First-principles data

aluminium nitride, Zn-Zn pair (Zn_Al–Zn_Al), charge 0, spin 1, about Cs symmetry, nucleus: Al with 4 N at 1.87 to 1.90 Å, 1.87 Å from the atom with the most spin, mean of 2 alike | HSE06 (remark: sensitive to the k-mesh; the isotropic part lacks core polarization) | ²⁷Al isotropic hyperfine coupling constant -13.2 MHz | b(²⁷Al) = (A_∥ − A_iso)/2 0.52 MHz